[DFT (PBEsol)] BaHN [Pnma] (remark: doubtful): static permittivity = 21.6
[DFT (r2SCAN)] cubic MgPtCuGa [F-43m]: lowest optical phonon at the zone centre (negative if imaginary) = 94.64 cm⁻¹
[DFT (r2SCAN)] SrCa5P3At3 [Cm], at 6 GPa: lattice constant a = 7.295 Å, lattice constant b = 12.63 Å, lattice constant c = 7.648 Å, density = 5.024 g/cm³, mean distance to the nearest neighbour = 2.897 Å
[DFT (PBEsol)] rhombohedral CaPdBi2O6 [R3]: lattice constant a = 5.763 Å, lattice constant c = 14.43 Å, density = 7.929 g/cm³, mean distance to the nearest neighbour = 2.093 Å
[GFN1-xTB (tight binding)] rhombohedral ordered AlP0.5As0.5 [R3m]: shear modulus (Hill average) = 33.58 GPa, Young's modulus (Hill average) = 86.63 GPa, elastic constant C11 = 122.0 GPa, elastic constant C12 = 47.34 GPa, elastic constant C13 = 38.04 GPa, elastic constant C33 = 127.5 GPa
[PET-OMAD-S+D3(BJ) (machine-learned potential)] tetragonal BAl4As4Sb [I-4m2], +3% shear, axes [100] and [001]: lowest optical phonon at the zone centre (negative if imaginary) = 49.70 cm⁻¹
[DFT (r2SCAN)] SrMgAg2In2 [P-3m1]: volume = 24.9 Å³ per atom
[hybrid DFT (HSE06)] tetragonal Ta3Mg [P4/mmm]: elastic constant C13 = 80.36 GPa, elastic constant C33 = 130.4 GPa, elastic constant C44 = 75.94 GPa, Poisson's ratio (Hill average) = 0.259, longitudinal speed of sound in a polycrystal = 3.985 km/s, transverse speed of sound in a polycrystal = 2.272 km/s
[DFT (r2SCAN)] beta-BeO, ε_[110] = -2%, uniaxial (remark: without LO-TO splitting): top optical phonon = 1001 cm⁻¹ [experiment: unstrained BeO (bromellite, P63mc): highest zone-centre phonon = 1097 cm⁻¹ (Raman)]
[r2SCAN+rVV10] tetragonal Ni3In [I4/mmm]: density of states within about 0.2 eV of the Fermi level = 1.371 states/eV per atom, mean Fermi velocity = 1.881 10⁵ m/s, Drude plasma energy (mean over directions) = 4.359 eV, Drude plasma energy (in the basal plane) = 3.922 eV, Drude plasma energy (along c) = 5.122 eV, resistivity times mean free path, ρλ (mean over directions) = 9.325 10⁻¹⁶ Ω m²
[DFT (PBEsol)] tetragonal ordered HgS0.25Se0.5Te0.25 [P-4m2], at the lattice parameters of Cd4SSe2Te (remark: without LO-TO splitting): top optical phonon = 233 cm⁻¹
[HSE06+D3(BJ)] monoclinic C2ZnN2S2 [P2_1/c]: volume = 17.5 Å³ per atom